Simulation summary

Within harmonic transition-state theory on optB88-vdW//rev-vdW-DF2, the reaction Si3H8* → SiH3SiH2* + SiH3* on Si-terminated tetragonal MoSi2(112) precovered with 2.4 (CH3)3CN per nm² (1.65 nm² cell) (remark: the same calculation in rev-vdW-DF2 missed its lab check on clean surfaces' barriers; the barrier may be too high, as the path starts above the reactants' lowest state; the layer rearranges into a higher form than its reference, and a lower one may exist; only an estimate, as no saddle converged) is found to have a log10 of the forward rate constant in s⁻¹ (200 °C) of -4.4, a log10 of the forward rate constant in s⁻¹ (300 °C) of -1.6, a log10 of the forward rate constant in s⁻¹ (400 °C) of 0.4, a log10 of the backward rate constant in s⁻¹ (300 °C, per site at unit coverages) of -4.7 and a log10 of the reaction probability per collision from the gas (300 °C, if the layer doesn't block it) of -13.5.
HCOOH* → CHOH* + O* on Ru(0001) at an hfac precoverage of 1.3 nm⁻² (1.59 nm² cell, hfac: hexafluoroacetylacetonate) was studied in harmonic transition-state theory on rev-vdW-DF2 (remark: this method missed its lab check on clean surfaces' barriers; an adsorbed state may be short-lived), where its log10 of the forward rate constant in s⁻¹ (200 °C) equals 2.6, its log10 of the forward rate constant in s⁻¹ (300 °C) equals 4.2 and its log10 of the forward rate constant in s⁻¹ (400 °C) equals 5.4.
dissociation of adsorbed Cu(hfac)(cod) into adsorbed Cu(cyclo[CH2CH2CHCHCH2CHCHCH])(hfac) and adsorbed H on Al-terminated θ-CuAl2(001) carrying 3.8 preadsorbed C2H5 per nm² (1.83 nm² cell, cod: 1,5-cyclooctadiene, hfac: hexafluoroacetylacetonate) was studied in harmonic transition-state theory on r²SCAN+rVV10//rev-vdW-DF2 (remark: the same calculation in rev-vdW-DF2 missed its lab check on clean surfaces' barriers; the layer rearranges into a higher form than its reference, and a lower one may exist; an adsorbed state may be short-lived; it may split as it lands; the surface itself rearranges; may be too fast, as any rise to the separated fragments isn't counted), where its log10 of the forward rate constant in s⁻¹ (200 °C) equals -3.9, its log10 of the forward rate constant in s⁻¹ (300 °C) equals -0.9 and its log10 of the forward rate constant in s⁻¹ (400 °C) equals 1.2.
the decomposition of surface-bound H2O to surface-bound OH and H on Ir(111) with 2.9 coadsorbed CH2CHCH2 per nm² (slab cell with a surface area of 1.03 nm²) was studied in harmonic transition-state theory on RPBE//rev-vdW-DF2, where its log10 of the forward rate constant in s⁻¹ (200 °C) equals 2.3, its log10 of the forward rate constant in s⁻¹ (300 °C) equals 3.7, its log10 of the forward rate constant in s⁻¹ (400 °C) equals 4.7 and its log10 of the backward rate constant in s⁻¹ (300 °C, per site at unit coverages) equals 8.9.
the reaction Ni(cyclo[CCHCHCHCH])(Cp)* → Ni(Cp)* + cyclo[CCHCHCHCH]* on Al-terminated Ni2Al3(10-11) was studied in harmonic transition-state theory on r²SCAN+rVV10//rev-vdW-DF2 (remark: the same calculation in rev-vdW-DF2 missed its lab check on barriers; the barrier may be too low, as DFT didn't follow the whole path), where its log10 of the forward rate constant in s⁻¹ (200 °C) equals 9.5, its log10 of the forward rate constant in s⁻¹ (300 °C) equals 10.3, its log10 of the forward rate constant in s⁻¹ (400 °C) equals 10.8 and its log10 of the backward rate constant in s⁻¹ (300 °C, per site at unit coverages) equals 2.7.
the reaction Ni(tmeda)(CH3)Cl* → Ni(tmeda)Cl* + CH3* on Ni(111) (tmeda: tetramethylethylenediamine) was studied in harmonic transition-state theory on optB88-vdW//rev-vdW-DF2 (remark: the same calculation in rev-vdW-DF2 missed its lab check on barriers; the barrier may be far too high, as the path may not begin at the reactant's lowest pose; the saddle is mainly another motion than the bond's breaking; further bonds break past the saddle), where its log10 of the forward rate constant in s⁻¹ (200 °C) equals 5.5, its log10 of the forward rate constant in s⁻¹ (300 °C) equals 6.7, its log10 of the forward rate constant in s⁻¹ (400 °C) equals 7.6 and its log10 of the backward rate constant in s⁻¹ (300 °C, per site at unit coverages) equals -2.0.
the Si2H6* → SiH3SiH2* + H* step on CoSi2(111) with Si termination and 4.0 Cp per nm² preadsorbed (slab cell with a surface area of 1.49 nm²) was studied in harmonic transition-state theory on optB88-vdW//rev-vdW-DF2 (remark: the same calculation in rev-vdW-DF2 missed its lab check on clean surfaces' barriers; the layer has a lower arrangement that the search missed), where its log10 of the forward rate constant in s⁻¹ (200 °C) equals 0.0, its log10 of the forward rate constant in s⁻¹ (300 °C) equals 2.0, its log10 of the forward rate constant in s⁻¹ (400 °C) equals 3.5 and its log10 of the reaction probability per collision from the gas (300 °C, if the layer doesn't block it) equals -8.7.
Within harmonic transition-state theory on rev-vdW-DF2, the reaction Ni(Me-amd)2* → Ni(Me-amd)* + Me-amd* on Ni/Si-terminated NiSi(111) precovered with 1.3 Me-amd per nm² (1.54 nm² cell, Me-amd: N,N'-dimethylacetamidinate) (remark: this method missed its lab check on clean surfaces' barriers; the surface itself rearranges; may be too fast, as any rise to the separated fragments isn't counted) is found to have a log10 of the forward rate constant in s⁻¹ (200 °C) of 7.9, a log10 of the forward rate constant in s⁻¹ (300 °C) of 8.9, a log10 of the forward rate constant in s⁻¹ (400 °C) of 9.6 and a log10 of the reaction probability per collision from the gas (300 °C, if the layer doesn't block it) of 0.0.
Within harmonic transition-state theory on RPBE//rev-vdW-DF2, the reaction RhCp(CO)2* + O* → Rh(cyclo[CCHCHCHCH])(CO)2* + OH* on Rh(100) (remark: an adsorbate's ring lies on the surface, and has nearly left its metal) is found to have a log10 of the forward rate constant in s⁻¹ (200 °C, per site at unit coverages) of 4.3, a log10 of the forward rate constant in s⁻¹ (300 °C, per site at unit coverages) of 5.8, a log10 of the forward rate constant in s⁻¹ (400 °C, per site at unit coverages) of 6.9 and a log10 of the backward rate constant in s⁻¹ (300 °C, per site at unit coverages) of -1.3.
Within harmonic transition-state theory on optB88-vdW//rev-vdW-DF2, the decomposition of adsorbed Al(CH3CH(CH2)CH3)F to surface-bound Al(CH3CH(CH2)CH3) and an adsorbed fluorine atom on the Al/Ru-terminated (110) surface of RuAl (remark: the same calculation in rev-vdW-DF2 missed its lab check on barriers) is found to have a log10 of the forward rate constant in s⁻¹ (200 °C) of 8.6, a log10 of the forward rate constant in s⁻¹ (300 °C) of 9.6, a log10 of the forward rate constant in s⁻¹ (400 °C) of 10.3 and a log10 of the backward rate constant in s⁻¹ (300 °C, per site at unit coverages) of 13.1.
Within harmonic transition-state theory on optB88-vdW//rev-vdW-DF2, the reaction dmap* + CH3CH2OH* → Hdmap* + CH3CH2O* on Cu(111) (Hdmap: 1-dimethylamino-2-propanol, dmap: 1-dimethylamino-2-propoxide) (remark: the same calculation in rev-vdW-DF2 missed its lab check on barriers) is found to have a log10 of the forward rate constant in s⁻¹ (200 °C, per site at unit coverages) of 10.5, a log10 of the forward rate constant in s⁻¹ (300 °C, per site at unit coverages) of 10.7, a log10 of the forward rate constant in s⁻¹ (400 °C, per site at unit coverages) of 10.8 and a log10 of the backward rate constant in s⁻¹ (300 °C, per site at unit coverages) of 12.1.
MoOCl4* → MoCl4* + O* on Mo(110) already carrying 14.3 × 10¹⁴ Al adatoms/cm² (slab cell with a surface area of 1.12 nm²) was studied in harmonic transition-state theory on rev-vdW-DF2 (remark: this method missed its lab check on clean surfaces' barriers; it may split as it lands; the saddle has no imaginary mode on a rigid slab; may be too fast, as any rise to the separated fragments isn't counted), where its log10 of the forward rate constant in s⁻¹ (200 °C) equals 8.5, its log10 of the forward rate constant in s⁻¹ (300 °C) equals 9.2 and its log10 of the forward rate constant in s⁻¹ (400 °C) equals 9.7.
Within harmonic transition-state theory on rev-vdW-DF2, SiH2Cl2* → SiH2Cl* + Cl* on Si-terminated C54-TiSi2(111) with 15.4 F/nm² preadsorbed (slab cell with a surface area of 1.36 nm²) (remark: this method missed its lab check on clean surfaces' barriers; the surface itself rearranges; the layer rearranges into a lower form than its reference; the layer has a lower arrangement that the search missed; counts from the reactant's rearranged layer; may include a further rebuilding of the surface) is found to have a log10 of the forward rate constant in s⁻¹ (200 °C) of -5.6, a log10 of the forward rate constant in s⁻¹ (300 °C) of -2.7 and a log10 of the forward rate constant in s⁻¹ (400 °C) of -0.6.
the reaction ZrCpCl3* + Al(CH3)3* → Al(CH3)3Cl* + ZrCpCl2* on Al-terminated D023-ZrAl3(110) was studied in harmonic transition-state theory on rev-vdW-DF2 (remark: this method missed its lab check on barriers; only an estimate, as no saddle converged), where its log10 of the forward rate constant in s⁻¹ (200 °C, per site at unit coverages) equals 5.9, its log10 of the forward rate constant in s⁻¹ (300 °C, per site at unit coverages) equals 7.1, its log10 of the forward rate constant in s⁻¹ (400 °C, per site at unit coverages) equals 7.9 and its log10 of the backward rate constant in s⁻¹ (300 °C, per site at unit coverages) equals 7.4.
AlH(CH3)I* → AlH(CH3)* + I* on Al/Cu-terminated η2-CuAl(001) (axes b < c < a) was studied in harmonic transition-state theory on optB88-vdW//rev-vdW-DF2 (remark: the same calculation in rev-vdW-DF2 missed its lab check on barriers), where its log10 of the forward rate constant in s⁻¹ (200 °C) equals 11.1, its log10 of the forward rate constant in s⁻¹ (300 °C) equals 11.4, its log10 of the forward rate constant in s⁻¹ (400 °C) equals 11.7, its log10 of the backward rate constant in s⁻¹ (300 °C, per site at unit coverages) equals 9.9 and its log10 of the reaction probability per collision from the gas (300 °C) equals 0.0.
the reaction Co(acac)2* → Co(acac)* + acac* on Al/Co-terminated CoAl(110) (acac: acetylacetonate) was studied in harmonic transition-state theory on r²SCAN+rVV10//rev-vdW-DF2 (remark: the same calculation in rev-vdW-DF2 missed its lab check on barriers; the energy of spin polarization is rev-vdW-DF2's; the program warned about an electronic state; may be bound too weakly, as this method favours another spin; the slab's lower magnetic state isn't used), where its log10 of the forward rate constant in s⁻¹ (200 °C) equals -2.6, its log10 of the forward rate constant in s⁻¹ (300 °C) equals 0.5, its log10 of the forward rate constant in s⁻¹ (400 °C) equals 2.7 and its log10 of the backward rate constant in s⁻¹ (300 °C, per site at unit coverages) equals -0.9.